Calculated properties

According to DD-PBE0 on HSE06 geometries, the Zn–Hf complex (ZnGa–HfGa) in β-Ga2O3 (space group C2/m) (S = 1/2 center of charge +1 and roughly C1 symmetry, on one Ga site coordinated by 4 O at 1.84 Å on average and another by 6 O at 2.00 Å on average) has a total gallium spin population of -0.02 electrons, a total hafnium spin population of 0.00 electrons, a total oxygen spin population of 1.02 electrons and a total zinc spin population of 0.00 electrons.
According to DFT-HSE06, Mn on Ga's site next to Sc on Ga's site in wurtzite GaN (space group P63mc) (charge -1, spin 5/2, about Cs symmetry) has a total gallium spin population of 0.11 electrons, a total manganese spin population of 4.55 electrons, a total nitrogen spin population of 0.32 electrons and a total scandium spin population of 0.02 electrons.